Calculations on layered hexagonal Al$_{0.75}$Sc$_{0.25}$N held planar, containing substitutional oxygen on 6.25% of anion sites compensated by vacancies on 2.08% of cation sites (in-plane cell vectors of the wurtzite phase's (0001) plane scaled by -3% biaxial strain, one special quasi-random Al$_{35}$Sc$_{12}$N$_{45}$O$_3$ cell) with HSE06 on r2SCAN+rVV10 geometries (remark: this method missed its lab check) yield a calculated band gap (counting any defect levels) of 3.22 eV. Calculations on polar orthorhombic (Pca21) HfO$_2$ with Al on 6.25% of the cation sites and Ta on 6.25% of the cation sites (epitaxial constraint: polar phase (001), biaxial strain +2%, orientation of lowest energy for this phase, 1 SQS, Hf$_{28}$Al$_2$Ta$_2$O$_{64}$) with r²SCAN (remark: not checked against measurements) yield a calculated band gap (counting any defect levels) of 4.36 eV. Calculations on tetragonal (P42/nmc) HfO2 with Y on 6.25% of the cation sites and V on 6.25% of the cation sites (stress-free, one quasi-random Hf28Y2V2O64 cell) with HSE06 on r2SCAN+rVV10 geometries (remark: not checked against measurements; the tetragonal cell is distorted, and is tetragonal only on average) yield a calculated band gap (counting any defect levels) of 3.84 eV. Calculations on antipolar orthorhombic (Pbca) ZrO2 with Ga on 6.25% of the cation sites and compensating vacancies on 1.56% of the O sites (clamped to the polar phase's (111) plane at -2% biaxial strain, in its own lowest orientation, one quasi-random Zr30Ga2O63 cell) with DFT-LDA (remark: not checked against measurements) yield a calculated band gap (counting any defect levels) of 3.39 eV. Calculations on the In$_2$S$_3$/In$_2$S$_3$ bilayer with α-In$_2$Se$_3$-type layers, octahedral sides outward and stacking sequence AcBbA BcCaB (biaxially strained by +2%, stacking written from the bottom layer up, anion sites capitalized) with DFT-LDA (remark: not checked against measurements; a layer's own planes slip at some shifts, so it may keep its form only by symmetry) yield a calculated band gap of 0.84 eV. With HSE06 on r2SCAN+rVV10 geometries, we obtain for zinc blende Al0.67Sc0.33N with Ti on 8.33% of the cation sites and C on 8.33% of the anion sites (stress-free, one quasi-random Al28Sc16Ti4C4N44 cell) (remark: this method missed its lab check) a calculated band gap (counting any defect levels) of 2.76 eV. Calculations on rock-salt AlN co-doped with 4.17 at.% Ga and 4.17 at.% La (cation basis) (no applied stress, one SQS realization with cell contents Al$_{44}$Ga$_2$La$_2$N$_{48}$) with HSE06 on r2SCAN+rVV10 geometries (remark: this method missed its lab check) yield a calculated band gap (counting any defect levels) of 4.94 eV. With HSE06 on r2SCAN+rVV10 geometries, we obtain for polar orthorhombic (Pca21) ZrO2 with Y on 3.12% of the cation sites and V on 3.12% of the cation sites (stress-free, one quasi-random Zr30YVO64 cell, uniform polarization reversal with the polar and spacer layers swapping roles) a calculated band gap (at the transition state) of 3.61 eV. Calculations on wurtzite Al0.67Sc0.33N with Mg on 2.08% of the cation sites and Si on 2.08% of the cation sites (stress-free, one quasi-random Al30Sc16SiMgN48 cell) with r2SCAN+rVV10 (remark: the same calculation in HSE06 missed its lab check) yield a calculated band gap (counting any defect levels) of 3.77 eV.